Simulation summary

According to PBEsol with spin–orbit coupling, orthorhombic Y3SiTe2 (space group Immm, No. 71) has a plasma frequency of 3.7 eV, an rms Fermi velocity of 0.64 ×10⁶ m/s, a logarithmic average phonon frequency ω_log of 15 meV, a coupling-weighted RMS phonon energy of 19 meV, a product λ⟨ω²⟩ of electron-phonon coupling strength and mean-square phonon energy of 88 meV² and a λ-weighted median phonon energy of 15 meV.

At the DFT (r2SCAN) level, tetragonal Sr2Ca2In2N (space group I41/amd, No. 141) shows an ω_p (E ∥ a) of 2.6 eV and a Drude plasma energy ħω_p in the c direction of 1.6 eV.

At the DFT (r2SCAN) level, tetragonal LuNi2Ge2 (space group I4/mmm, No. 139) shows a plasma frequency of 5.0 eV, an rms Fermi velocity of 0.51 ×10⁶ m/s, a D(E_F) including both spins of 0.58 per eV per atom, an electron–phonon coupling constant λ of 0.47, a transport EPC parameter of 0.52 and a λ_tr-weighted median phonon energy of 10 meV.

At the DFT (r2SCAN) level, Ba5Al5Pb (space group P-6m2) shows a plasma frequency of 2.3 eV, an rms Fermi velocity of 0.52 ×10⁶ m/s, a D(E_F) including both spins of 0.24 per eV per atom, an electron–phonon coupling constant λ of 0.31, a transport EPC parameter of 0.32 and a λ_tr-weighted median phonon energy of 10 meV.

At the PBEsol with spin–orbit coupling level, hexagonal Ni2HfSb (space group P63/mmc, No. 194) shows a plasma frequency of 3.2 eV, an rms Fermi velocity of 0.30 ×10⁶ m/s, a D(E_F) including both spins of 0.69 per eV per atom, an electron–phonon coupling constant λ of 0.42, a transport EPC parameter of 0.45 and a λ_tr-weighted median phonon energy of 13 meV.

At the DFT (r2SCAN) level, tetragonal CaNb2Ru3 (space group P4/mmm, No. 123) shows a plasma frequency of 2.4 eV, an rms Fermi velocity of 0.34 ×10⁶ m/s, a D(E_F) including both spins of 0.32 per eV per atom, an electron–phonon coupling constant λ of 0.22, a transport EPC parameter of 0.20 and a λ_tr-weighted median phonon energy of 19 meV.

At the DFT (r2SCAN) level, β-V2N (space group P-31m) shows a plasma frequency of 3.5 eV, an rms Fermi velocity of 0.30 ×10⁶ m/s, a logarithmic average phonon frequency ω_log of 27 meV, a coupling-weighted RMS phonon energy of 33 meV, a product λ⟨ω²⟩ of electron-phonon coupling strength and mean-square phonon energy of 500 meV² and a λ-weighted median phonon energy of 26 meV.

At the DFT (r2SCAN) level, cubic Y6ScSe8 (space group Fm-3m, No. 225) shows a plasma frequency of 4.2 eV, an rms Fermi velocity of 0.66 ×10⁶ m/s, a D(E_F) including both spins of 0.39 per eV per atom, an electron–phonon coupling constant λ of 0.42, a transport EPC parameter of 0.58 and a λ_tr-weighted median phonon energy of 13 meV.

According to DFT (r2SCAN), rhombohedral Y2PS (space group R-3m, No. 166) has a plasma frequency of 5.2 eV, an rms Fermi velocity of 0.85 ×10⁶ m/s, a D(E_F) including both spins of 0.31 per eV per atom, an electron–phonon coupling constant λ of 0.29, a transport EPC parameter of 0.36 and a λ_tr-weighted median phonon energy of 19 meV.

According to DFT (r2SCAN), LaAuIn (space group P-62m) has a plasma frequency of 2.8 eV, an rms Fermi velocity of 0.42 ×10⁶ m/s, a logarithmic average phonon frequency ω_log of 8.8 meV, a coupling-weighted RMS phonon energy of 10 meV, a product λ⟨ω²⟩ of electron-phonon coupling strength and mean-square phonon energy of 28 meV² and a λ-weighted median phonon energy of 9.2 meV.

According to DFT (r2SCAN), orthorhombic NdCoAl4 (space group Pmma, No. 51) has an ω_p (E ∥ a) of 2.0 eV, a plasma energy ħω_p in the b direction of 1.8 eV and a Drude plasma energy ħω_p in the c direction of 2.1 eV.

According to DFT (r2SCAN), monoclinic ZrTiTe4 (space group P2/m, No. 10) has a plasma frequency of 1.8 eV, an rms Fermi velocity of 0.37 ×10⁶ m/s, a logarithmic average phonon frequency ω_log of 12 meV, a coupling-weighted RMS phonon energy of 13 meV, a product λ⟨ω²⟩ of electron-phonon coupling strength and mean-square phonon energy of 62 meV² and a λ-weighted median phonon energy of 11 meV.

At the DFT (r2SCAN) level, tetragonal Hf2Al (space group I4/mcm, No. 140) shows a plasma frequency of 3.7 eV, an rms Fermi velocity of 0.34 ×10⁶ m/s, a logarithmic average phonon frequency ω_log of 12 meV, a coupling-weighted RMS phonon energy of 17 meV, a product λ⟨ω²⟩ of electron-phonon coupling strength and mean-square phonon energy of 160 meV² and a λ-weighted median phonon energy of 11 meV.

At the DFT (r2SCAN) level, orthorhombic Pd7Se4 (space group P21212, No. 18) shows a plasma frequency of 2.3 eV, an rms Fermi velocity of 0.29 ×10⁶ m/s, a D(E_F) including both spins of 0.44 per eV per atom, an electron–phonon coupling constant λ of 0.40, a transport EPC parameter of 0.41 and a λ_tr-weighted median phonon energy of 11 meV.

According to DFT (r2SCAN), orthorhombic Ca3Mg4Ga4 (space group Immm, No. 71) has a plasma frequency of 3.9 eV, an rms Fermi velocity of 0.49 ×10⁶ m/s, a D(E_F) including both spins of 0.57 per eV per atom, an electron–phonon coupling constant λ of 0.43, a transport EPC parameter of 0.45 and a λ_tr-weighted median phonon energy of 13 meV.

At the DFT (r2SCAN) level, NbO-type tungsten mononitride shows a plasma frequency of 5.5 eV, an rms Fermi velocity of 0.72 ×10⁶ m/s, a logarithmic average phonon frequency ω_log of 20 meV, a coupling-weighted RMS phonon energy of 31 meV, a product λ⟨ω²⟩ of electron-phonon coupling strength and mean-square phonon energy of 530 meV² and a λ-weighted median phonon energy of 18 meV.

According to DFT (r2SCAN), tetragonal YPdCuSi2 (space group I-4m2, No. 119) has a plasma frequency of 5.5 eV, an rms Fermi velocity of 0.78 ×10⁶ m/s, a logarithmic average phonon frequency ω_log of 20 meV, a coupling-weighted RMS phonon energy of 26 meV, a product λ⟨ω²⟩ of electron-phonon coupling strength and mean-square phonon energy of 210 meV² and a λ-weighted median phonon energy of 17 meV.

According to DFT (r2SCAN), orthorhombic Ca2Pt2Cd (space group Immm, No. 71) has a plasma frequency of 5.1 eV, an rms Fermi velocity of 0.74 ×10⁶ m/s, a D(E_F) including both spins of 0.40 per eV per atom, an electron–phonon coupling constant λ of 0.25, a transport EPC parameter of 0.24 and a λ_tr-weighted median phonon energy of 9.9 meV.

At the DFT (r2SCAN) level, hexagonal Hf6GaBi2 (space group P-62m, No. 189) shows an ω_p (E ∥ a) of 1.3 eV and a Drude plasma energy ħω_p in the c direction of 2.6 eV.

At the DFT (r2SCAN) level, trigonal Pt2In3 (space group P-3m1, No. 164) shows a plasma frequency of 5.4 eV, an rms Fermi velocity of 1.05 ×10⁶ m/s, a logarithmic average phonon frequency ω_log of 9.8 meV, a coupling-weighted RMS phonon energy of 12 meV, a product λ⟨ω²⟩ of electron-phonon coupling strength and mean-square phonon energy of 32 meV² and a λ-weighted median phonon energy of 8.9 meV.

According to DFT (r2SCAN), L21 ScPd2Al has a plasma frequency of 5.9 eV, an rms Fermi velocity of 0.68 ×10⁶ m/s, a D(E_F) including both spins of 0.47 per eV per atom, an electron–phonon coupling constant λ of 0.51, a transport EPC parameter of 0.66 and a λ_tr-weighted median phonon energy of 8.5 meV.

At the DFT (PBEsol) level, cubic Fe3PtN (space group Pm-3m, No. 221) shows a spin-resolved plasma frequency (majority channel) of 3.5 eV, a density of states at the Fermi energy in the majority spin channel of 0.17 per eV per atom, a λ_ep for majority-spin carriers of 0.43, a transport e-ph coupling strength of majority-spin electrons of 0.46, a plasma frequency of the minority-spin carriers of 2.5 eV and a density of states at the Fermi energy in the minority spin channel of 0.55 per eV per atom.

According to DFT (r2SCAN), Sc4GeTe3 (space group Cmmm) has a plasma frequency of 3.2 eV, an rms Fermi velocity of 0.44 ×10⁶ m/s, a logarithmic average phonon frequency ω_log of 17 meV, a coupling-weighted RMS phonon energy of 20 meV, a product λ⟨ω²⟩ of electron-phonon coupling strength and mean-square phonon energy of 110 meV² and a λ-weighted median phonon energy of 20 meV.

At the DFT (r2SCAN) level, tetragonal HfCuSiAs (space group P4/nmm, No. 129) shows a plasma frequency of 3.6 eV, an rms Fermi velocity of 0.73 ×10⁶ m/s, a D(E_F) including both spins of 0.15 per eV per atom, an electron–phonon coupling constant λ of 0.19, a transport EPC parameter of 0.19 and a λ_tr-weighted median phonon energy of 27 meV.